Calculated properties

La5Si2 [No. 15]
functional: DFT-r2SCAN
Vzz(Si): 1.80 ×10²¹ V/m²
(Vxx − Vyy)/Vzz at the Si site: 0.42